First-principles data

Ca and Ge co-doped wurtzite GaN (4.17% and 4.17% of cation sites, respectively), 0 GPa, Ga44Ca2Ge2N48 quasirandom supercell, single configuration, one polar domain / LDA (remark: not checked against measurements) / second-order elastic constant C11: 343 GPa / second-order elastic constant C12: 135 GPa / second-order elastic constant C13: 104 GPa / second-order elastic constant C33: 375 GPa / second-order elastic constant C44: 89 GPa
non-centrosymmetric orthorhombic Pca21 ZrO2 co-substituted with N on 1.56% of the anion positions and H on 1.56% of the anion positions, cell and ions relaxed to zero stress, Zr32O62NH cell, single-domain state, 1 along the long axis, 3 along P measured from the fluorite phase / PBEsol (remark: not checked against measurements) / second-order elastic constant C11: 369 GPa / second-order elastic constant C22: 374 GPa / second-order elastic constant C33: 368 GPa / second-order elastic constant C23: 127 GPa / second-order elastic constant C13: 115 GPa / second-order elastic constant C12: 147 GPa
polar orthorhombic (Pca21) HfO2 with Y on 6.25% of the cation sites and H on 3.12% of the anion sites, stress-free, one quasi-random Hf30Y2O62H2 cell, single domain, axis 1 the long one and 3 along the polarization as counted from fluorite / LDA (remark: not checked against measurements) / second-order elastic constant C11: 409 GPa / second-order elastic constant C22: 404 GPa / second-order elastic constant C33: 391 GPa / second-order elastic constant C23: 138 GPa / second-order elastic constant C13: 132 GPa / second-order elastic constant C12: 167 GPa
ZrO2:(Y,H) in the polar Pca2₁ phase, 6.25% cation-site Y and 3.12% anion-site H, cell and ions relaxed to zero stress, single Zr30Y2O62H2 SQS cell, single-domain state, 1 along the long axis, 3 along P measured from the fluorite phase / r²SCAN (remark: not checked against measurements) / second-order elastic constant C11: 340 GPa / second-order elastic constant C22: 375 GPa / second-order elastic constant C33: 371 GPa / second-order elastic constant C23: 124 GPa / second-order elastic constant C13: 101 GPa / second-order elastic constant C12: 132 GPa
ZrO2:(Sc,Cl) in the polar Pca2₁ phase, 6.25% cation-site Sc and 3.12% anion-site Cl, cell and ions relaxed to zero stress, single Zr30Sc2O62Cl2 SQS cell, single-domain state, 1 along the long axis, 3 along P measured from the fluorite phase / r²SCAN (remark: not checked against measurements) / second-order elastic constant C11: 329 GPa / second-order elastic constant C22: 359 GPa / second-order elastic constant C33: 346 GPa / second-order elastic constant C23: 112 GPa / second-order elastic constant C13: 85 GPa / second-order elastic constant C12: 125 GPa
Mg/Ta co-substituted Pca2₁ Hf0.5Zr0.5O2 (Mg on 6.25% of cation sites, Ta on 12.5% of cation sites), cell and ions relaxed to zero stress, single Hf13Zr13Ta4Mg2O64 SQS cell, single-domain state, 1 along the long axis, 3 along P measured from the fluorite phase / LDA (remark: not checked against measurements) / second-order elastic constant C11: 390 GPa / second-order elastic constant C22: 390 GPa / second-order elastic constant C33: 378 GPa / second-order elastic constant C23: 130 GPa / second-order elastic constant C13: 118 GPa / second-order elastic constant C12: 156 GPa
Ba/W co-substituted Pca2₁ HfO2 (Ba on 6.25% of cation sites, W on 6.25% of cation sites), cell and ions relaxed to zero stress, single Hf28Ba2W2O64 SQS cell, single-domain state, 1 along the long axis, 3 along P measured from the fluorite phase / r²SCAN (remark: not checked against measurements) / second-order elastic constant C11: 211 GPa / second-order elastic constant C22: 318 GPa / second-order elastic constant C33: 339 GPa / second-order elastic constant C23: 111 GPa / second-order elastic constant C13: 62 GPa / second-order elastic constant C12: 77 GPa
polar orthorhombic (Pca21) Hf0.5Zr0.5O2 with Se on 1.56% of the anion sites, stress-free, one quasi-random Hf16Zr16O63Se cell, single domain, axis 1 the long one and 3 along the polarization as counted from fluorite / r²SCAN (remark: not checked against measurements) / second-order elastic constant C11: 364 GPa / second-order elastic constant C22: 387 GPa / second-order elastic constant C33: 378 GPa / second-order elastic constant C23: 127 GPa / second-order elastic constant C13: 106 GPa / second-order elastic constant C12: 140 GPa